| Crystal | Symmetry | System | Functional | λe-ph |
|---|---|---|---|---|
| hexagonal Sc5Si3 | P63/mcm, No. 193 | - | linear response in r2SCAN | 0.28 |
| orthorhombic Ti2BN | Cmcm, No. 63 | - | linear response in r2SCAN | 0.37 |
| tetragonal SrCu4P3 | P4/mmm, No. 123 | - | linear response in r2SCAN | 0.32 |
| Sr2CuGeSi2 | Pmm2 | spin-orbit: if heavy | linear response in r2SCAN | 0.36 |
| tetragonal La3Ti2N6 | I4/mmm, No. 139 | - | linear response in r2SCAN | 0.27 |
| hexagonal Pr3PdPt2Al3 | P-62m, No. 189 | - | linear response in r2SCAN | 0.55 |
| orthorhombic ZrRuCu | Cmcm, No. 63 | - | linear response in r2SCAN | 0.53 |
| rock-salt ZrC | Fm-3m | - | linear response in r2SCAN | 0.19 |